DFT results

| compound | symmetry | case | theory | calculated smallest direct gap [eV] |
|---|---|---|---|---|
| CuAlF4 | P-43m | under 6 GPa | GW (G0W0 from LDA) | 4.200 |
| Cu2CdSiS2Se2 | C2 | [100]–[010] shear strain: +2.25% | DFT-r2SCAN | 1.065 |
| Li2ZnTi3O8 | P2_13 | ε_biax = -0.8% in the (001) plane | DFT-PBEsol | 3.238 |
| Sc2VAsO8 | I-4 | [001] axis strained uniaxially by +2% | rSCAN | 3.116 |